Within PET-MAD-S 1.6 (machine-learned potential), a two-dimensional crystal of TaSe₂ (remark: doubtful: it includes the strain energy of another functional's geometry) is found to have an E_f of -0.90 eV/atom.

monoclinic Sn₂WZrSe₄S₄ (No. 12) (superlattice, 1/1 stacking) was studied in r²SCAN, where its E_f equals -0.71 eV/atom.

H2Cd2O2BrCl (P3m1) (2 + 2 superlattice) was studied in SevenNet-l3i5 (machine-learned potential), where its E_f equals -1.05 eV/atom.

Within PBEsol, HfNbSi2C4 (P3m1) (1 + 1 superlattice) is found to have an E_f of 0.05 eV/atom.

tetragonal PbSnGeSi (No. 115) (superlattice, 2/2 stacking) was studied in PBE (remark: doubtful: it includes the strain energy of another functional's geometry), where its E_f equals 0.24 eV/atom.

trigonal InAlCu₂Ni₂ (No. 156) (superlattice, 2/2 stacking) was studied in PET-OMat-S (machine-learned potential), where its E_f equals 0.09 eV/atom.

Within PET-OMAD-S (machine-learned potential), monoclinic AlGaSbAs (No. 6) (superlattice, 3/3 stacking) is found to have an E_f of -0.22 eV/atom.

Within MACE-MPA-0 (machine-learned potential), AlInGaSb3 (Pmn21) (2 + 2 superlattice) is found to have an E_f of -0.14 eV/atom.

TiW2VC2 (Pm) was studied in r²SCAN, where its E_f equals -0.45 eV/atom.

Within r²SCAN, orthorhombic Nb₃Ta₃As₂P₄ (No. 44) (superlattice, 1/1 stacking) (remark: doubtful: it includes the strain energy of another functional's geometry) is found to have an E_f of -0.92 eV/atom.

Within PBEsol, orthorhombic VTiSiGe (No. 59) (superlattice, 1/1 stacking) is found to have an E_f of -0.42 eV/atom.

Within LDA, a sheet of GaSe is found to have an E_f of -0.52 eV/atom.

Within r²SCAN, Ti2MoWC2 (P3m1) (2 + 2 superlattice) (remark: doubtful: it includes the strain energy of another functional's geometry) is found to have an E_f of -0.54 eV/atom.

trigonal Cu₂NiIr (No. 156) was studied in PET-OMat-S (machine-learned potential), where its E_f equals 0.07 eV/atom.

tetragonal ZnAgMn₆C₂ (No. 123) was studied in PBEsol, where its E_f equals 0.04 eV/atom.

orthorhombic BiAl₂Ti₄Sb (No. 47) (superlattice, 1/1 stacking) was studied in PBE, where its E_f equals -0.18 eV/atom.

trigonal Pt₄S₃Se₄Te (No. 156) was studied in vdW-DF (remark: doubtful: it includes the strain energy of another functional's geometry), where its E_f equals 0.11 eV/atom.

Within LDA, trigonal CuNiRh (No. 156) (remark: doubtful: it includes the strain energy of another functional's geometry) is found to have an E_f of 0.09 eV/atom.

Ni2AgSn (Fm-3m) was studied in PBEsol, where its E_f equals -0.10 eV/atom.

Nb2Mo3W3 (R-3m) (1 + 1 superlattice) was studied in PBEsol, where its E_f equals -0.07 eV/atom.

Within PET-OMat-S (machine-learned potential), monoclinic Zr₃Hf₃C₂N₂ (No. 6) (superlattice, 2/2 stacking) is found to have an E_f of -1.16 eV/atom.

Within SevenNet-0 (machine-learned potential), hexagonal Y₂AuAgO₄ (No. 187) is found to have an E_f of -2.28 eV/atom.

Within PBEsol, tetragonal CdAs₂ (No. 98) is found to have an E_f of -0.04 eV/atom. As measured, it has a formation enthalpy of -17.5 kJ/mol (tetragonal, 298 K).

Ag2InSn (P2/c) (2 + 2 superlattice) was studied in PET-OMat-S (machine-learned potential), where its E_f equals 0.02 eV/atom.

orthorhombic ZrSc₂As₂S₂ (No. 47) was studied in PBEsol, where its E_f equals -1.37 eV/atom.

Within PBEsol, orthorhombic PtNiCo₂Ge₂Si₂ (No. 25) (superlattice, 1/1 stacking) is found to have an E_f of -0.37 eV/atom.

Within PBE, rhombohedral NbTaNaKO₆ (No. 146) (superlattice, 2/2 stacking) is found to have an E_f of -2.60 eV/atom.

Within PBE, Sc2TaNbO8 (Cmmm) (2 + 2 superlattice) is found to have an E_f of -3.11 eV/atom.

orthorhombic GaSc₂N₃ (No. 71) was studied in PBE, where its E_f equals -1.23 eV/atom.

Within LDA, tetragonal SnTiSrBaO₆ (No. 99) (superlattice, 1/1 stacking) is found to have an E_f of -3.08 eV/atom.

Within PBE, Cd2ZnHgSe2Te2 (Pc) (2 + 2 superlattice) is found to have an E_f of -0.46 eV/atom.

Within MACE-MPA-0 (machine-learned potential), orthorhombic InTlY₂O₂Se₂ (No. 25) (superlattice, 1/1 stacking) is found to have an E_f of -1.69 eV/atom.